Computed values

Within PET-OMat-S (machine-learned potential), orthorhombic Ca2Pt2Cd (space group Immm) is found to have a V/N of 22.9 Å³/atom.